Compound  Case  Method  Remark  Principal ²⁹Si hyperfine value (smallest in size) [MHz]  Principal ²⁹Si hyperfine value (middle in size) [MHz]  Principal ²⁹Si hyperfine value (largest in size) [MHz]
4H-silicon carbide  Al$_\text{Si}$–Si$_\text{C}$, 4H polytype, charge 0, spin 1/2, on the quasi-cubic site of C and the quasi-cubic site of Si, about C3v symmetry, nucleus: Si with 4 C at 1.87 to 1.92 Å, 4.73 Å from the atom with the most spin, mean of 3 alike  HSE06  the isotropic part lacks core polarization  -8.35  -8.54  -15.8